Compound	Symmetry	Case	Theory	Remark	Substitution energy E_sub [eV]
Pt3CuAl8	Cmmm	Sn substituting for Al (next to 4 Pt), 1 in 16	optB88-vdW	doubtful: it includes the strain energy of another functional's geometry	1.17